DFT results

We ran PBEsol on a (0 0 1) slab of Na4IrO4 [No. 87] (film 4.7 angstroms in thickness) and found that its surface energy σ is 0.5 J m-2. When L12 Ni3Pt is calculated with LDA, the density of states within about 0.4 eV of the Fermi energy is 1.565 states/eV per atom, the degree of spin polarisation around EF is -54.81 % and the maximum atom-resolved spin moment is 0.720 μB. When a (10-10) slab of aluminum sulfide [No. 167] (film 3.5 angstroms in thickness) is calculated with r²SCAN, the surface energy σ is 0.2 J m-2. We ran PBE on Ta3Nb [Cmmm] and found that its mean atomic volume is 18 Å^3/atom.